clean Rh(111), surface Rh atom (bonded to 9 Rh, and to Mo of the adsorbate; 0.1 Å above the adsorbate-free surface's top heavy atom) beside intact adsorbed MoF6, θ = 1.01 nm⁻² by RPBE ΔSCF on r2SCAN+rVV10 geometries (remark: its lab check passed, but had no case like this) => Rh 3d5/2 binding energy (referenced to the Fermi level, calibrated to one measured line) 307.36 eV, rhodium 3d5/2 core-electron binding energy shift (ΔCEBE) from the same level in the substrate 0.14 eV